Simulation summary

Q: What does CCSD(T)//PBE0-D3(BJ) give for the gas-phase reaction W(OMe)6 → WH(OMe)5 + HCHO (remark: not checked against measurements)?
A: The enthalpy of activation at 298 K (one step) is 238.8 kJ mol⁻¹.

Task: estimate the harmonic transition-state theory on RPBE//rev-vdW-DF2 result for CCHCHCCHCC(ads) → CHCCHCC(ads) + CHC(ads) on Mo(110).
Answer: log10 of the forward rate constant in s⁻¹ at 200 °C 2.5, log10 of the forward rate constant in s⁻¹ at 300 °C 4.3, log10 of the forward rate constant in s⁻¹ at 400 °C 5.6 and 300 °C reverse rate constant per site at unit coverages, log10(k/s⁻¹) -2.3

Task: estimate the r2SCAN with HSE06 band edges result for S at the O position in cubic In2O3 (remark: an unsure finite-size correction; the host's gap may be too narrow).
Answer: trap level E_t − E_v (+4/+6) 0.75 eV, trap depth E_c − E_t (+4/+6) 1.85 eV, trap level E_t − E_v (+2/+4) 1.10 eV and trap depth E_c − E_t (+2/+4) 1.51 eV

Q: What does r2SCAN with HSE06 band edges give for interstitial Fe in monoclinic ZrO2 [P21/c] (remark: a lower state may be missing; less sure for a partly filled d or f shell; the host's gap may be too narrow)?
A: The trap level E_t − E_v (+2/+3) is 2.17 eV, the trap depth E_c − E_t (+2/+3) is 3.03 eV, the trap level E_t − E_v (+1/+2) is 3.29 eV, the trap depth E_c − E_t (+1/+2) is 1.91 eV, the trap level E_t − E_v (0/+1) is 4.09 eV and the trap depth E_c − E_t (0/+1) is 1.12 eV.

Q: What does harmonic transition-state theory on r2SCAN+rVV10//rev-vdW-DF2 give for the surface reaction C2H5_ads → CH3_ads + CH2_ads at the Al/Rh-terminated (110) surface of RhAl (remark: the same calculation in rev-vdW-DF2 missed its lab check on barriers)?
A: The log10 of the forward rate constant in s⁻¹ at 200 °C is -0.8, the log10 of the forward rate constant in s⁻¹ at 300 °C is 1.5, the log10 of the forward rate constant in s⁻¹ at 400 °C is 3.1 and the 300 °C reverse rate constant per site at unit coverages, log10(k/s⁻¹) is 4.4.

Q: What does PBE0-D3(BJ)//ωB97X-D3(BJ) give for the gas-phase dissociation ZnEt(NCO) → Zn(NCO) + C2H5 (remark: not checked against measurements)?
A: The bond dissociation energy at 0 K is 2.95 eV.

Task: estimate the binary-encounter-Bethe (BEB) theory on Hartree-Fock orbitals with an ωB97M-V threshold result for gaseous ZrCp(OH) (name: (cyclopentadienyl)(hydroxo)zirconium) (remark: not checked against measurements; Hartree-Fock's electronic state may differ from DFT's).
Answer: electron-impact ionisation rate coefficient for Maxwellian electrons at kT = 2 eV 2.3e-15 m³/s, electron-impact ionisation rate coefficient for Maxwellian electrons at kT = 3 eV 9.9e-15 m³/s, electron-impact ionisation rate coefficient for Maxwellian electrons at kT = 5 eV 4e-14 m³/s and electron-impact ionisation rate coefficient for Maxwellian electrons at kT = 10 eV 1.5e-13 m³/s

Task: estimate the HSE06-D3(BJ) on r2SCAN+rVV10 geometries result for antiparallel-stacked bilayer PtS2 (AbC CbA) (under a vertical pressure of 4 GPa, sites lettered from the bottom, anions in capitals) (remark: not checked against measurements; sensitive to the layer spacing, which this method didn't relax).
Answer: enthalpy difference ΔH with respect to the AbC AcB stacking order 384.16 meV per unit cell